Simulation summary

Calculations on trigonal CaPtWO6 in P312 (in the SrPtWO6 lattice) with HSE yield a calculated electronic band gap of 3.53 eV.

Calculations on orthorhombic Co3Al2Ge2 in Immm (under biaxial strain of -1% in the (100) plane) with AM05 yield a density of states within about 0.2 eV of the Fermi energy of 0.493 states/eV per atom.

With r²SCAN, we obtain for tetragonal FrNa2AsS4 in I-42m (under biaxial strain of +2.25% in the (100) plane) a frequency of the lowest Γ-point optical mode (negative values denote imaginary frequencies) of 42.40 cm-1, a relative permittivity εr (electronic contribution, averaged over directions) of 3.500 and a zero-frequency electronic refractive index (directional average) of 1.871.

With PET-OMat-S (machine-learned potential), we obtain for cubic ZrTaV4 in F-43m an isotropic shear modulus μ (Hill approximation) of 10.12 GPa, a polycrystalline Young's modulus (Hill) of 29.67 GPa, a c11 of 154.8 GPa, a c12 of 139.6 GPa, a c44 of 12.29 GPa and a Poisson's ratio νH in the Hill approximation of 0.466.